Computed values

1. saddle point of the gas-phase HfI₄ + Si(OCH₃)(OSiH₃)₃ → Hf(CH₃O)I₃ + SiI(OSiH₃)₃ reaction, singlet path; second reactant: a molecular model of a methoxy group; surface modeled: silica: ωB97X-D3(BJ) (remark: another of the model's groups binds in the highest saddle, which may lie too low) magnitude of the imaginary frequency 73 cm-1, Hf-O distance (additional bond between the two reactants) 2.26 Å, Hf-O Mayer bond order (additional bond between the two reactants) 0.36, total Hirshfeld charge on the first reactant's atoms -0.05 e
2. low-density a-InGaZnO₄ model with ρ = 4.75 g·cm⁻³, O atom (bonded to 1 In and 3 Zn; 3.27 Å from the defect) at interstitial H (charge +1; as a hydroxyl; nearest metals In at 2.5 Å, In at 2.6 Å, In at 2.7 Å, Zn at 2.9 Å and Ga at 3.2 Å): HSE06 on r²SCAN geometries (remark: such values missed their lab check; a learned potential made the glass) quadrupole coupling C_Q of ¹⁷O 3.22 MHz
3. clean (010)-oriented NiSi surface (Pnma convention, b shorter than a and c), O atom (bonded to H and O, and to Si of the surface) of intact adsorbed H2O2, adsorption density 0.89 nm⁻²: PBEsol ΔSCF on r²SCAN+rVV10 geometries (remark: not checked against measurements; the thin slab distorts; the surface is metastable, as it has a lower form; at best metastable, as a reacted form is lower) core-level O 1s binding-energy shift (relative to O bonded to H and O in gaseous H2O2, after adding the adsorbate-free surface's work function) -2.63 eV
4. tetragonal (P42/nmc) Hf₀.₅Zr₀.₅O₂:Sr with Sr at a cation-site fraction of 3.12% and compensating V_O at an O-site fraction of 1.56%, fully relaxed Zr₁₆Hf₁₅SrO₆₃ supercell, one special quasi-random structure: LDA (remark: not checked against measurements; the tetragonal cell is distorted, and is tetragonal only on average) shortest edge of the pseudocubic cell 5.036 Å, middle edge of the pseudocubic cell 5.037 Å, longest edge of the pseudocubic cell 5.109 Å
5. monoclinic hafnium dioxide (No. 14), nearest-neighbor Si(Hf)–C(O) pair, q = +1, S = 1/2, 4-fold coordinated O site with a mean Hf–O distance of 2.20 Å, approximate C1 symmetry: PBEsol on HSE06 geometries (remark: this charge is never the stable one) net spin on all the C atoms 0.68 electrons, net spin on all the Hf atoms 0.05 electrons, net spin on all the O atoms 0.24 electrons, net spin on all the Si atoms 0.03 electrons
6. wurtzite AlN (P63mc), Sb on Al's site: DD-RSH-CAM (remark: a charge may not be stable; a further charge may be stable) lowest stable charge -4 e
7. interstitial O₂ in amorphous Ga-Zn-O (Ga:Zn = 2:1), adjacent to a void, where the charge 0 state is a triplet O₂ molecule with one O bound to Zn (2.49 Å) and one bound to no metal: HSE06 (relaxed in HSE06) (remark: a learned potential made the glass; not checked against measurements, and a related check on crystals missed; one site in one model) effective correlation energy U 0.22 eV
8. 5-layer stack of MoS2 in AbA CaC AbA BaB AcA stacking, site order: bottom to top, uppercase = anion: HSE06 on r²SCAN+rVV10 geometries (remark: not checked against measurements) mean electrostatic potential at layer 2's atoms minus layer 1's (from the bottom) 56.4 mV, mean electrostatic potential at layer 3's atoms minus layer 2's (from the bottom) -51.1 mV, mean electrostatic potential at layer 4's atoms minus layer 3's (from the bottom) -1.0 mV, mean electrostatic potential at layer 5's atoms minus layer 4's (from the bottom) -56.2 mV